formula & case & functional & remark & result \\
\hline
an isolated pair of neutral P and Pb atoms & lowest electronic state found, classical scattering by the repulsive part of the potential, by centre-of-mass energy & scalar-relativistic CCSD(T) & not checked against measurements & momentum-transfer cross section at 100 eV 4.37 Å²; momentum-transfer cross section at 300 eV 2.69 Å²; momentum-transfer cross section at 1000 eV 1.45 Å² \\
an isolated pair of neutral La and Ta atoms & lowest electronic state found, classical scattering by the repulsive part of the potential, by centre-of-mass energy & scalar-relativistic PBE0 & not checked against measurements & momentum-transfer cross section at 100 eV 5.57 Å²; momentum-transfer cross section at 300 eV 3.69 Å²; momentum-transfer cross section at 1000 eV 2.14 Å²; momentum-transfer cross section at 3000 eV 1.21 Å² \\
an isolated pair of neutral Nb and Tl atoms & lowest electronic state found, classical scattering by the repulsive part of the potential, by centre-of-mass energy & scalar-relativistic Hartree-Fock & not checked against measurements & momentum-transfer cross section at 100 eV 5.75 Å²; momentum-transfer cross section at 300 eV 3.61 Å²; momentum-transfer cross section at 1000 eV 2.07 Å²; momentum-transfer cross section at 3000 eV 1.15 Å² \\
an isolated pair of neutral Se and Ir atoms & lowest electronic state found, classical scattering by the repulsive part of the potential, by centre-of-mass energy & scalar-relativistic PBE0 & not checked against measurements & momentum-transfer cross section at 100 eV 4.72 Å²; momentum-transfer cross section at 300 eV 3.13 Å²; momentum-transfer cross section at 1000 eV 1.78 Å²; momentum-transfer cross section at 3000 eV 0.990 Å² \\